First-principles data

crystal	symmetry	system	theory	remark	result
tetragonal Ti₅Zn₂Al intermetallic	I4/mmm, no. 139	vanadium substituting for Ti (next to 4 Al and 8 Ti), 1 in every 20 substituted	r²SCAN	-	substitution energy 0.28 eV
cubic MgPo	F4̄3m, no. 216	-	HSE	-	isotropic aggregate VP 2.989 km/s; transverse sound velocity vt of the polycrystalline aggregate 1.466 km/s; elastic Debye temperature θD 147.4 K
triclinic ScCu₂Zn₁₀ intermetallic	P1̄, no. 2	neutral interstitial B atom (Bᵢ), 26-atom simulation cell	r²SCAN+D3(BJ)	-	density of states within about 0.4 eV of the Fermi energy 0.236 states/eV per atom
cubic Fe₁₃Si₃ (iron silicide)	Pm3̄m, no. 221	Cr substituting for Fe (CrFe) (site 3 of 4), 1 in every 26 substituted	r²SCAN	-	density of states within about 0.4 eV of the Fermi energy 0.754 states/eV per atom; spin polarisation of the electronic states near the Fermi level -34.69 %; net μ_spin per cell 59.33 μ_B; maximum spin magnetic moment on a single atom 2.776 μ_B
trigonal Mg₂ZnO₃ (magnesium zinc oxide)	P3̄m1, no. 164	Al substituting for Zn (AlZn), 1 in every 4 substituted	r²SCAN	-	a-axis length 3.006 Å; unit-cell edge length c 7.302 Å; average nearest-neighbor distance at the 6-coordinate dopant site 1.995 Å; ΔV/V (per-atom volumes) 1.186 %
orthorhombic Ti₃Ru₄Al intermetallic	Pmmm, no. 47	-	GGA-PBEsol	-	ΔHf -0.76 eV per atom
tetragonal NbRhAu intermetallic	I4mm, no. 107	(110) facet, slab thickness = 9.5 Å	GGA-PBEsol	-	computed electronic band gap 0.00 eV
tetragonal Mg₈La intermetallic	I4/mmm, no. 139	-	GGA-PBEsol	-	density of states within about 0.2 eV of the Fermi energy 0.421 states/eV per atom
Fe3Pt2Pd3	P-4m2	Zn substituting for Pt (next to 4 Fe and 8 Pd), 25% Zn	WC	-	density of states within about 0.4 eV of the Fermi energy 0.872 states/eV per atom; spin polarisation of the electronic states near the Fermi level -51.15 %; net μ_spin per cell 20.12 μ_B; maximum spin magnetic moment on a single atom 2.981 μ_B
monoclinic Ni₇Si₃ (nickel silicide)	C2/m, no. 12	-	r²SCAN	-	density of states within about 0.2 eV of the Fermi energy 0.513 states/eV per atom
tetragonal Li₃UO₄ (lithium uranium oxide)	I4/mmm, no. 139	(100) facet, slab thickness = 6.7 Å	PBEsol+U	-	magnetic moment 0.12 μ_B/atom
CaIn2SnO6	R3	neutral In vacancy (site 1 of 2), 30-atom cell	HSE	doubtful: the cell, or its vacuum, may be too small for this result	computed largest energy gap near the Fermi level 1.485 eV; computed ε(lowest unoccupied) − ε(highest occupied) 1.485 eV; maximum spin magnetic moment on a single atom 0.847 μ_B
Cu2P	-	(111) film, about 12 Å thick, with Au for the outermost Cu	GGA-PBEsol	doubtful	vacuum work function 4.65 eV
Ca₃PdCu intermetallic	-	thin film exposing the (010) face, film thickness ~8 Å, plane indexed on the ordered lattice, Ba replacing the outermost Ca atoms	WC	-	density of states within about 0.2 eV of the Fermi energy 0.524 states/eV per atom
Gd2GeO5	P21/c	Na substituting for Ge, 1 in 4	DD-RSH-CAM	-	computed ε(lowest unoccupied) − ε(highest occupied) 4.362 eV; net μ_spin per cell 55 μ_B; maximum spin magnetic moment on a single atom 6.987 μ_B
Sr2MgTeO6	C2/m	S substituting for O (5-fold site), 1 in 24	SevenNet-0 (machine-learned potential)	-	substitution energy 3.59 eV
orthorhombic CsSnF₃ (cesium tin fluoride)	Pnma, no. 62	(010) facet, slab thickness = 6.8 Å	HISS+SOC	-	ionization potential 5.40 eV
trigonal KLi₂LuSb₂ (potassium lithium lutetium antimonide)	P3̄m1, no. 164	(112̄0) facet, slab thickness = 4.6 Å	r²SCAN	-	electron affinity 2.43 eV
hexagonal Hf₂ZrNbN₄ (hafnium zirconium niobium nitride)	P6̄m2, no. 187	(112̄0) facet, slab thickness = 6.2 Å	GGA-PBEsol	-	vacuum work function 3.98 eV
trigonal NbSn₂S₆ (niobium tin sulfide)	P3̄1m, no. 162	-	r²SCAN+D3(BJ)	-	a-axis length 6.337 Å; unit-cell edge length c 5.832 Å; crystallographic density Dx 4.279 g/cc; ⟨dNN⟩ 2.505 Å; average interlayer spacing 5.832 Å
tetragonal CuIn₂PSe₂	I4̄m2, no. 119	(100) facet, slab thickness = 10.3 Å	r²SCAN	-	specific surface energy 0.58 J/m^2
cubic Mg₄HfSnO₈ (magnesium hafnium tin oxide)	F4̄3m, no. 216	Bi substituting for Sn (BiSn), 1 in every 4 substituted	r²SCAN	-	net μ_spin per cell 1 μ_B; maximum spin magnetic moment on a single atom 0.188 μ_B
tetragonal Ir₃PtAl₄ intermetallic	P4/mmm, no. 123	(110) facet, slab thickness = 8.2 Å	HSE	-	vacuum work function 5.05 eV
Ca2Ni4Al3Ga	C222	-	r²SCAN	-	density of states within about 0.4 eV of the Fermi energy 0.539 states/eV per atom
orthorhombic CuAsSe₂	Pnma, no. 62	2D sheet, 1-layer-thick film	r²SCAN+D3(BJ)	doubtful: the gap is so narrow that the bands may be crossed or inverted	computed electronic band gap 0.04 eV
InSbSe2	R-3m	-	DFT-LDA	doubtful: it includes the strain energy of another functional's geometry	ΔHf -0.29 eV per atom
tetragonal Nb₂MoCu intermetallic	P4/mmm, no. 123	neutral Mo antisite on the Nb site (MoNb), 32-atom supercell, referenced to the pure elements	PET-MAD-S 1.6 (machine-learned potential)	-	energy of formation 0.52 eV
monoclinic HfTi₂GeO₈	Cm, no. 8	-	DD-r²SCANH	-	computed largest energy gap near the Fermi level 5.021 eV; computed ε(lowest unoccupied) − ε(highest occupied) 5.021 eV
rhombohedral Cd₅HgTe₆ (cadmium mercury telluride)	R3, no. 146	neutral vacant Cd site (VCd) (site 2 of 3), 24-atom simulation cell	HSE	-	computed ε(lowest unoccupied) − ε(highest occupied) 0.000 eV
monoclinic PtBr₂I₂	C2/m, no. 12	S substituting for Br (SBr), 1 in every 10 substituted	DFT-LDA	-	computed ε(lowest unoccupied) − ε(highest occupied) 0.000 eV
cubic VMn₂Ga intermetallic	Fm3̄m, no. 225	(110) facet, slab thickness = 4.1 Å	GGA-PBEsol	doubtful	magnetic moment 0.78 μ_B/atom
CrMn2Co	P4/mmm	neutral Cr-on-Co antisite, 32-atom cell	GGA-PBEsol	doubtful	density of states within about 0.4 eV of the Fermi energy 0.820 states/eV per atom; spin polarisation of the electronic states near the Fermi level 21.45 %; net μ_spin per cell 34.11 μ_B; maximum spin magnetic moment on a single atom 2.246 μ_B